* molybdenum monophosphide in P$\bar{6}$m2, hexagonal, indium impurity atoms dissolved, rich limits set by the pure elements or spontaneous vacancies, ignoring other compounds: PBEsol on r2SCAN geometries (remark: the same calculation in r2SCAN missed its lab check) equilibrium E$_{a}$ for P-vacancy-assisted diffusion from the ground-state site, Mo-rich 3.57 eV, Q (V_P mechanism, equilibrium, P-rich, from the most stable site) 5.96 eV